the reaction Ru(chd)(CO)3* + O* → Ru(CO)3* + cyclo[CH(O)CH2CH2CHCHCH]* on Ru(10-11) (chd: 1,3-cyclohexadiene) was studied in optB88-vdW//rev-vdW-DF2 (remark: the same calculation in rev-vdW-DF2 missed its lab check; only an estimate, as no saddle converged), where its ΔE‡ from the separately adsorbed reactants equals 2.03 eV.